amorphous Si<sub>3</sub>N<sub>4</sub> film surface with NH<sub>2</sub> and NH site densities of 4.3 and 4.3 nm⁻², respectively, reaction Hthd → thd* + H* (by O-H scission, opening one of the surface's Si-N bonds; Hthd = 2,2,6,6-tetramethyl-3,5-heptanedione (enol)), in-plane cell area 2.33 nm² | rev-vdW-DF2//r2SCAN+rVV10 (remark: not checked against measurements; its edge-sharing tetrahedra may be unusually reactive; one patch of a glass that a learned potential made; the slab has a lower form) | reaction energy from the separated reactants to the adsorbed products: -0.40 eV
gaseous Ni(CO)3(PMe3) | PBE0-D3(BJ) | magnitude of the dipole moment: 4.60 D | energy of the highest occupied molecular orbital: -6.34 eV | calculated HOMO-LUMO separation: 5.85 eV | zero point energy: 364.9 kJ mol⁻¹ | S⦵(298 K): 507 J/(mol K) | harmonic wavenumber of the most intense infrared absorption: 2097 cm^-1
anatase TiO<sub>2</sub>, tin dopant on a titanium site, lowest-energy structure taken separately for each charge | HSE06 (remark: not checked against measurements) | Ω<sub>rel</sub> at q = 0: 7.4 Å³ | rate of change of formation energy with (001) in-plane biaxial tensile strain at charge 0: -57 meV/% | ∂E<sub>form</sub>/∂ε for [100] uniaxial loading with free lateral relaxation, tensile strain positive, charge 0: -23 meV/%
CH3C(CH2)CH3 adsorbed on Mo/Si-terminated tetragonal MoSi2(110) | RPBE//rev-vdW-DF2 (remark: the same calculation in rev-vdW-DF2 missed its lab check) | binding energy to the surface (negative if bound): 0.16 eV | E<sub>f</sub> (vs. CH<sub>4</sub>(g), H<sub>2</sub>(g)): 3.83 eV
gas-phase electron-impact dissociative ionization FeH(CO)<sub>3</sub> + e⁻ → CO⁺ + FeH(CO)<sub>2</sub> + 2e⁻ | PBE0-D3(BJ)//ωB97X-D3(BJ) (remark: not checked against measurements; a ground state's spin is unsure) | thermodynamic threshold (T = 0 K): 15.60 eV
unimolecular gas-phase decomposition of AlCl(OH)<sub>2</sub> to AlCl(OH) + OH | CCSD(T)//ωB97X-D3(BJ) (remark: not checked against measurements) | energy required to break the bond at T = 0 K: 5.52 eV
α-cristobalite SiO2(101) with 4.9 single silanols per nm², etch step (*O)3Si(CH3) + H(g) → (*O)3Si(CH2•) + H2(g) (H• taking H), 1.63 nm² cell | r2SCAN+rVV10 (remark: this method missed its lab check on barriers; semilocal DFT tends to lower or remove radicals' barriers) | intrinsic activation barrier (referenced to the adsorbed reactants): 0.29 eV | TS energy relative to isolated reactants: 0.20 eV | reverse activation energy relative to the adsorbed products: 0.37 eV | effective activation energy E<sub>a</sub>,eff (largest rise from any state to any subsequent state, desorption included): 0.29 eV
gas-phase reaction SeMe(SiMe3) → SeMe + SiMe3 | a collision-limit estimate on r2SCAN-D4//PBE0-D3(BJ) (remark: not checked against measurements) | upper limit of log10 k∞ (k∞ in s⁻¹) at 200 °C: -16.5 | upper limit of log10 k∞ (k∞ in s⁻¹) at 300 °C: -10.4 | upper limit of log10 k∞ (k∞ in s⁻¹) at 400 °C: -6.2
Mo(110)/bcc-Ta(110) (coincidence interface, interfacial solute: B), 0.63 nm² of interface per solute atom, supercell with 9:8 surface cells, rotation angle 19.5°, in-plane strains in Ta of 1.1% and 1.1% | PBEsol (remark: not checked against measurements; an idealized interface, with no sites tried inside the Ta; an atom of the conductor has entered the other material) | lowest segregation energy, referenced to an interstitial site in bulk Mo (negative values favour segregation): -1.88 eV
gas-phase reaction MoO(OH)4 → MoO(OH)3 + OH | CCSD(T)//PBE0-D3(BJ) (remark: not checked against measurements) | enthalpy of bond dissociation at 298 K: 298.7 kJ mol⁻¹
reaction ring-C6* → chain-C6* on Ni/Si-terminated NiSi(111), chain-C6: a chain of bare carbon atoms, ring-C6: a ring of bare carbon atoms | rev-vdW-DF2 (remark: the surface itself rearranges) | r‡(C–C), breaking bond: 2.32 angstrom | modulus of the imaginary harmonic frequency of the transition structure on a rigid slab: 210 cm^-1 | Q<sub>ads</sub>^TS (Bader, net): -3.07 e | ZPVE correction to the forward barrier height: -0.10 eV
the reaction Al(CH3CH(CH2)CH3)2(Me-amd)* → Al(CH3CH(CH2)CH3)2* + Me-amd* on Al/Rh-terminated RhAl(110), Me-amd: N,N'-dimethylacetamidinate | rev-vdW-DF2 | Al-N bond length in the transition state (breaking bond): 2.65 angstrom | modulus of the imaginary harmonic frequency of the transition structure on a rigid slab: 49 cm^-1 | Q<sub>ads</sub>^TS (Bader, net): -0.22 e | ZPVE correction to the forward barrier height: -0.01 eV
gaseous Ir(NMe2)2⁺, triplet, cation of: bis(dimethylamido)iridium | ωB97X-D3(BJ) (remark: a ground state's spin is unsure) | Hirshfeld charge on Ir: 0.47 e | stockholder (Hirshfeld) charge on each dimethylamido ligand: 0.26 e | Hirshfeld atomic spin population of iridium: 1.38 | spin population on each dimethylamido group from Hirshfeld partitioning: 0.31
H at an interstitial site in amorphous In-Ga-Zn oxide (In:Ga:Zn = 2:1:1 at. ratio), defect charge +1, OH group bound through O to Zn, In and Ga at 2.04, 2.14 and 2.18 Å, respectively, next-nearest O at 1.53 Å from H | r2SCAN (remark: a learned potential made the glass; this method's wavenumbers just missed their lab check) | harmonic ν(O-H): 2594 cm^-1 | oxygen–hydrogen bond length: 1.022 angstrom | net Bader charge of H: 0.62 e
Sn–La pair (neutral atoms, isolated), CM-frame energies, classical scattering off the repulsive wall of the lowest electronic state found | scalar-relativistic r2SCAN (remark: not checked against measurements) | momentum transfer cross-section σ<sub>mt</sub> at a collision energy of 100 eV: 6.06 Å² | momentum transfer cross-section σ<sub>mt</sub> at a collision energy of 300 eV: 3.77 Å² | momentum transfer cross-section σ<sub>mt</sub> at a collision energy of 1000 eV: 2.11 Å² | momentum transfer cross-section σ<sub>mt</sub> at a collision energy of 3000 eV: 1.13 Å²
HF-induced splitting of GeHF<sub>2</sub>-SiH<sub>3</sub> (SiGe model cluster) at its Ge–Si bond under aqueous conditions, 3 additional explicit water molecules, 1 M etchant, direct pathway without adduct formation | LC-ωPBE-D3(BJ)/SMD//B3LYP-D4 (remark: this method missed its lab check; the change with temperature is unreliable; ωB97M-V's barriers for Ge and SiGe are far above those from measured etch rates) | base-10 logarithm of the per-bond Eyring rate in s⁻¹ at 80 °C and an etchant concentration of 1 mol L⁻¹: -16.3